DFT results

According to DFT-LDA, Ge₃C [Imm2, #44] has a density of states within about 0.2 eV of the Fermi level of 0.233 states/eV per atom, a shear modulus (Hill average) of 42.56 GPa, a Young's modulus (Hill average) of 111.3 GPa, a Poisson's ratio (Hill average) of 0.307, a Vickers hardness (empirical estimate) of 6.426 GPa and a longitudinal speed of sound in a polycrystal of 5.126 km/s.
At the HSE level, Mo2TiSi3 [Amm2] (-1.5% uniaxial strain along [010]) shows a density of states within about 0.2 eV of the Fermi level of 0.085 states/eV per atom, an energy relative to the unstrained cell of 3.414 meV/atom and a uniaxial stress, positive in tension of -5.238 GPa.
At the GGA-PBEsol level, MnAl₂ [P4/mmm, #123] (with the lattice vectors of MnGa₂) shows a density of states within about 0.2 eV of the Fermi level of 0.669 states/eV per atom, a mean Fermi velocity of 3.242 10⁵ m/s, a spin polarisation near the Fermi level of 12.36 % and a largest spin moment on one atom of 1.252 μB.
According to GGA-PBEsol, antiperovskite Sc₃InN [Pm3̄m, #221] has a density of states within about 0.2 eV of the Fermi level of 0.461 states/eV per atom.
At the GGA-PBEsol level, SnGe [Pmma, #51] shows a density of states within about 0.2 eV of the Fermi level of 0.100 states/eV per atom.
According to r²SCAN, CuRh₃ [I4/mmm, #139] (with the lattice vectors of IrRh₃) has a density of states within about 0.2 eV of the Fermi level of 1.190 states/eV per atom, a mean Fermi velocity of 3.161 10⁵ m/s, a Drude plasma energy (mean over directions) of 5.558 eV, a Drude plasma energy (in the basal plane) of 6.318 eV, a Drude plasma energy (along c) of 3.582 eV and a resistivity times mean free path, ρλ (mean over directions) of 6.626 10⁻¹⁶ Ω m².
At the PBEsol+SOC level, TiW₃ [P2/m, #10] shows a density of states within about 0.2 eV of the Fermi level of 0.905 states/eV per atom and a mean Fermi velocity of 3.765 10⁵ m/s.
At the HSE12 level, Sc3AlN [P63/mmc] shows a density of states within about 0.2 eV of the Fermi level of 0.548 states/eV per atom.